First-principles data

* Ba4Sb2O9 [P63/m]: DFT (r2SCAN) (remark: without LO-TO splitting) highest phonon wavenumber at q = 0 (without LO–TO splitting) 728 cm^-1